Calculated properties

crystal; system; method; remark; result
Si(100)-(2×1):I with one I on each dimer atom; etch step (*Si)2(*SiI)SiI + HI(g) → (*Si)2SiI2 + *SiHI (HI breaking the Si-Si dimer bond), 1.18 nm^2 surface supercell; HSE06-D3(BJ)//r²SCAN+rVV10; "r2SCAN+rVV10 missed its lab check on barriers; a lower path may exist; includes the strain of a crowded layer"; "E_a from the adsorbed state 2.31 eV; apparent activation barrier relative to the separated reactants 2.01 eV; E_a,rev (from an intermediate) 0.79 eV; overall barrier height, max(E_j − E_i) for state j after state i 2.31 eV"
amorphous Si2N2O with 1.7 NH2, 3.4 OH and 3.4 NH per nm²; reaction O-H* + PCl3 → O-PCl2* + HCl, 1.18 nm² cell; ωB97M-V//r²SCAN+rVV10; "r2SCAN+rVV10 missed its lab check on barriers; its edge-sharing tetrahedra may be unusually reactive; one patch of a glass that a learned potential made; the slab has a lower form"; "activation barrier relative to the adsorbed state 1.19 eV; ΔE_TS (vs. separated reactants) 0.62 eV"
clean In₂O₃(111) slab with the bixbyite structure; ligand transfer O* + SF4 → O-SF3* + F*, which hands F to a top In atom (originally bonded to 5 O), 1.78 nm^2 surface supercell; HSE06-D3(BJ)//r²SCAN+rVV10; "not checked against measurements; a lower path may exist; the ligand ends on another atom"; "E_a from the adsorbed state 0.17 eV; apparent activation barrier relative to the separated reactants -0.66 eV; overall barrier height, max(E_j − E_i) for state j after state i 0.17 eV"
a-MgAl₂O₄; reaction Mg-O + H2O → Mg-OH + H-O of one molecule with one Mg-O bond, at the bond giving the lowest saddle point located; r²SCAN+rVV10; "barely checked against measurements; a learned potential made the glass; probably about 0.2 eV too low, to judge by coupled cluster on molecules; the search is unsure in glasses with a metal; the molecule may have easier ways to react"; E_a (from the molecule's lowest state next to the bond) 0.02 eV
amorphous SiO2 with 4.1 OH per nm²; "reaction O-[C5H13O2Si]* + Hf(OtBu)4 → O-Hf(OtBu)3* + [C5H13O2Si]OtBu (Hf(OtBu)4 = tetrakis(tert-butoxo)hafnium) at a full inhibitor layer of trimethoxy(propyl)silane (bound by Si(nPr)(OMe)3 + H* → SiC5H13O2* + CH4O; 2.8 per nm²), less one molecule per cell,, 1.45 nm² cell"; HSE06-D3(BJ)//r²SCAN+rVV10; "not checked against measurements; an unconfirmed saddle; crowded by its periodic images; one patch of a glass that a learned potential made; the slab has a lower form"; activation barrier relative to the adsorbed state 2.66 eV
H/Ge(110) at a coverage of one H on every top-layer Ge atom; etch step (*Ge)(*GeH)2GeH + H2O(g) + H2O(g) → (*Ge)(*GeH)2Ge(OH) + H2(g) + H2O(g) (H2O replacing H, with a second H2O as the proton's relay), supercell cross-section 1.36 nm²; rev-vdW-DF2//r²SCAN+rVV10; r2SCAN+rVV10 missed its lab check on barriers; "E_a (from the adsorbed state) 1.52 eV; transition state energy E_TS referenced to the free reactants 1.01 eV; backward activation energy E_a,b (adsorbed products as reference) 1.52 eV"
clean tungsten (110) surface; "reaction C5H13O2Si* → C3H7* + C2H6O2Si* at a full inhibitor layer of trimethoxy(propyl)silane (bound by Si(nPr)(OMe)3 → SiC5H13O2* + CH2O* + ½ H2; 2.0 per nm²), simulation cell cross-section 1.48 nm²"; r²SCAN+rVV10; "this method missed its lab check on layers' densities and losses; an unconfirmed saddle"; activation energy barrier 1.35 eV
H-covered Si(001)-(2×1) having one Ge atom as the nearest non-bonded neighbour of the reaction site among equivalent top-layer sites; reaction H* + H* → H2(g) (recombinative desorption) at neighbouring atoms of two dimers in one row (Si-H and Si-H), periodic surface cell, 2.36 nm²; HSE06-D3(BJ)//r²SCAN+rVV10; r2SCAN+rVV10 missed its lab check on barriers; "reaction barrier 2.31 eV; energy barrier of the reverse surface reaction, from adsorbed products 0.06 eV; energetic span of the reaction path, desorption included (largest rise from any state to a later one) 2.33 eV"
hydroxylated wurtzite ZnO(0001), with 5.6 bridging OH per nm²; "reaction O-InMe2* + H2O → O-InMe(OH)* + CH4 (co-reactant's ligand exchange; following O-H* + InMe3 → O-InMe2* + CH4; the grafted In is bonded to one O and one OH of the surface), 1.08 nm² cell"; RPBE//r²SCAN+rVV10; "r2SCAN+rVV10 missed its lab check on barriers; the polar slab has an unscreened field"; "E_a from the adsorbed state 1.03 eV; relative energy of the transition state (zero = separated reactants) 0.40 eV; energy barrier of the reverse surface reaction, from adsorbed products 1.33 eV"
otherwise H-passivated 4H-SiC(0001) surface with bilayer-high steps; "reaction C2H5* → H* + C2H4(g) (β-hydride elimination; the group's β H atom goes to the C atom that bore the alkyl) at two neighbouring atoms of a step's edge (C-C2H5 and C-H), periodic surface cell, 2.62 nm²"; HSE06-D3(BJ)//r²SCAN+rVV10; "not checked against measurements; a lower path may exist"; "reaction barrier 3.65 eV; energy barrier of the reverse surface reaction, from adsorbed products 3.25 eV"
pristine Ru(0001) surface; "reaction Et* → CH2=CH2* + H* (ligand's decomposition on a metal; following C2H6 → Et* + H), periodic surface cell, 1.01 nm²"; RPBE//r²SCAN+rVV10; -; "reaction barrier 0.41 eV; barrier for the reverse reaction 0.41 eV"
bare β-Si3N4(0001); "etch step *NH2 + *NH → *N + NH3(g) (NH3 forming from NH2 and a neighbouring NH; once the site has reacted with 3 HCl), 1.50 nm² cell"; HSE06-D3(BJ)//r²SCAN+rVV10; "not checked against measurements; the initial surface may have a lower form; the surface is metastable, as it has a lower form"; "activation energy E_a 1.06 eV; transition-state energy relative to the adsorbed products 1.49 eV; effective barrier including desorption, defined as the largest rise from any state to a later state 2.22 eV"
non-crystalline HfO₂ with 6.7 surface OH groups per square nanometer; reaction O-H* + Ru(dmpd)2 → O-Ru(dmpd)* + Hdmpd (Ru(dmpd)2 = bis(2,4-dimethylpentadienyl)ruthenium), simulation cell cross-section 1.19 nm²; HSE06-D3(BJ)//r²SCAN+rVV10; "r2SCAN+rVV10 missed its lab check on barriers; an approximate top, which may be no true saddle; one patch of a glass that a learned potential made; the saddle may be that of another motion"; "activation barrier relative to the adsorbed state 1.68 eV; ΔE_TS (vs. separated reactants) -0.04 eV"
clean copper (111) surface; reaction SiH4 → SiH3* + H*, simulation cell cross-section 0.88 nm²; optB88-vdW//r²SCAN+rVV10; "r2SCAN+rVV10 missed its lab check on barriers; the saddle may be that of another motion"; "activation barrier relative to the adsorbed state 0.03 eV; ΔE_TS (vs. separated reactants) -0.05 eV; largest step barrier relative to a minimum on the path 0.09 eV"
clean tetragonal SrTiO₃(001) with TiO₂ as the outermost layer; etch step HF(g) → F (on 1 Ti) + H (on 1 O) (HF splitting its H-F bond, starting over Ti and O), 1.21 nm^2 surface supercell; r²SCAN+rVV10; "not checked against measurements; no saddle was found"; activation energy referenced to the starting configuration of the path 0.00 eV
non-crystalline Al₂O₃ with 7.2 surface OH groups per square nanometer; "reaction CH3S* + H2 → MeSH + H* at a full inhibitor layer of methanethiol (bound by MeSH + OH* → CH3S* + H2O; 4.5 per nm²), simulation cell cross-section 1.11 nm²"; r²SCAN+rVV10; "this method missed its lab check on layers' densities and losses; one patch of a glass that a learned potential made; the slab has a lower form"; "activation barrier relative to the adsorbed state 1.56 eV; ΔE_TS (vs. separated reactants) 1.47 eV; ΔE, separated reactants → adsorbed products 0.63 eV; reaction energy between isolated reactants and isolated products 1.27 eV; desorption energy E_des of the gas-phase product 0.64 eV"
hydrogenated amorphous silicon nitride (SiN:H) with 20% H (modelled as Si44N62H26); reaction Si-H + H2 → Si-H + H2 of one molecule with one Si-H bond, at the bond with the lowest transition state found; rev-vdW-DF2 on r²SCAN+rVV10 geometries; "barely checked against measurements; the glass is a bond-switching model; probably about 0.2 eV too low, to judge by coupled cluster on molecules"; E_a (from the molecule's lowest state next to the bond) 1.97 eV
hydroxylated m-ZrO₂(1̄11) with 4.5 bridging OH/nm²; reaction MoOCl4 → MoOCl3* + Cl*, simulation cell cross-section 1.33 nm²; r²SCAN+rVV10; "this method missed its lab check on barriers; includes a rearrangement of the surface"; activation barrier relative to the adsorbed state 0.92 eV
TiN(111) ending in a complete oxygen layer at the would-be nitrogen sites, with every third O atom bonded to H; reaction Ru(chd)(CO)3 → Ru(chd)(CO)2* + CO (Ru(chd)(CO)3 = tricarbonyl(1,3-cyclohexadiene)ruthenium), simulation cell cross-section 0.93 nm²; rev-vdW-DF2//r²SCAN+rVV10; r2SCAN+rVV10 missed its lab check on barriers; "activation barrier relative to the adsorbed state 1.66 eV; ΔE_TS (vs. separated reactants) 0.92 eV"
chlorine-passivated silicon (001) 2×1 surface at −3.0% strain parallel to the surface; "reaction Sn (second layer) + Si (top layer) → Sn (top layer) + Si (second layer) (direct exchange between the top two layers; the two bonded atoms swap places directly, with no adatom or vacancy to help), periodic surface cell, 2.22 nm²"; HSE06-D3(BJ)//r²SCAN+rVV10; not checked against measurements; "reaction barrier 2.55 eV; barrier for the reverse reaction 2.62 eV; overall kinetic barrier (largest cumulative energy climb between any state and a later one) 2.71 eV"
AlN(0001) with 75% of the surface Al atoms bearing NH₂ and 25% bearing NH₃; reaction N-H* + Ru(acac)3 → N-Ru(acac)2* + Hacac (Ru(acac)3 = tris(acetylacetonato)ruthenium), simulation cell cross-section 1.00 nm²; optB88-vdW//r²SCAN+rVV10; "r2SCAN+rVV10 missed its lab check on barriers; a higher saddle may lie on the way; crowded by its periodic images; the polar slab has an unscreened field"; "activation barrier relative to the adsorbed state 1.13 eV; ΔE_TS (vs. separated reactants) 0.01 eV"
bare rutile TiO2(110); ligand transfer O* + SO2Cl2 → O-SO2Cl* + Cl*, which hands Cl to a top Ti atom (originally bonded to 5 O), 1.15 nm² cell; r²SCAN+rVV10; "not checked against measurements; a higher saddle may lie on the way; sensitive to the slab's thickness; the barrier may be largely the molecule's release from another site"; "E_a from the adsorbed state 1.76 eV; apparent activation barrier relative to the separated reactants 0.76 eV; reverse activation barrier, E_a,rev 3.12 eV; overall barrier height, max(E_j − E_i) for state j after state i 1.76 eV"